DFT results

[CCSD(T)-corrected RPA+rSE//r²SCAN+rVV10] AlCl3 adsorbed on amorphous SiO2 (OSiMe3: 2.1 nm⁻², OH: 2.1 nm⁻²), non-dissociative adsorption, θ = 0.69 nm⁻² (remark: not checked against measurements; distant slab atoms move, so it may depend on the cell's size; one small patch, and a learned potential made the glass; counts from the monomer, though the vapour can be largely dimers; the surface is metastable, as it has a lower form): electronic adsorption energy ΔE_ads, exothermic negative = -1.68 eV